DFT results

MS0 gives a (0001)-oriented film of Mo2Ti3 (about 9 Å thick ({111} on the underlying cubic axes), with Nb for the outermost Ti) a work function of 3.71 eV.
DFT (PBEsol) predicts that a (100) slab of VTlK2Se4 [No. 121] (7.8 Å film) has an electron affinity of 4.15 eV.
r²SCAN+SOC predicts that the (001) surface of BaIrIn2 [Cmcm] (12.1 Å film) has a density of states within about 0.2 eV of the Fermi level of 0.519 states/eV per atom.
DFT (PBEsol) gives Mn3Ge [Pm-3n] a magnetic moment of 0.54 μB/atom. Experimentally, Mn3Ge (D0_22, I4/mmm) has a saturation moment per atom of 0.23 μB (298 K, composition Mn3.4Ge).